crystal, symmetry, case, functional, remark, result
α-Al2O3, R-3c, "N on O's site next to a vacancy of Al, charge -1, spin 1/2, about C1 symmetry", DD-PBE0 on HSE06 geometries, -, total aluminum spin population 0.01 electrons; total nitrogen spin population 0.85 electrons; total oxygen spin population 0.14 electrons
wurtzite AlN, "P6₃mc, No. 186", "As incorporated on the Al sublattice, charge +1, spin 1/2, about Cs symmetry", PBEsol on HSE06 geometries, this charge is never the stable one, total aluminum spin population 0.10 electrons; total arsenic spin population 0.21 electrons; total nitrogen spin population 0.69 electrons